First-principles data

Compound, Symmetry, System, Theory, Remark, "Equilibrium activation energy of diffusion by vacancies, from its most stable site [eV]"
Hf, "P63/mmc, #194", Be in solid solution, optB86b-vdW on r2SCAN geometries, the same calculation in r2SCAN missed its lab check on differences between solutes, 3.15